Simulation summary

[r²SCAN on r²SCAN+rVV10 geometries] Mo(110) slab with a p(2×1) array of O adatoms in threefold-coordinated hollows (½ monolayer), surface Mo atom (bonded to O and 10 Mo, and to N of the adsorbate; 1.0 Å below the adsorbate-free surface's top heavy atom) beside intact adsorbed Ti(NMe2)4, coverage 0.89 × 10¹⁴ cm⁻² (remark: at best metastable, as a reacted form is lower): Bader charge of Mo (ground state) = 0.56 e, Bader charge of Mo (with the core hole, counting its charge) = 0.12 e